InGa2AlAs4 (space group Pmm2), neutral As vacancy (next to 2 Al and 2 In), 32-atom cell, from the pure elements by PBEsol+D3(BJ) (remark: doubtful: it includes the strain energy of another functional's geometry) -> formation energy E_f 2.95 eV
MnAuZn6 (space group P4/mmm), Ag substituting for Zn (next to 4 Mn and 8 Zn), 4.17% Ag by DFT (r2SCAN) -> DOS near EF (about ±0.4 eV) 0.280 states/eV per atom, spin polarisation in the vicinity of the Fermi level -24.15 %, net magnetic moment of the simulation cell (spin only) 14.12 μB, maximum local spin moment 3.573 μB
TiV₄Cr (space group C2/m) by hybrid DFT (HSE06) -> DOS near EF (about ±0.4 eV) 1.084 states/eV per atom
ScSnO2 (space group R-3m), (11-20) surface, 9.6 Å film by DFT (r2SCAN) -> electron work function 3.47 eV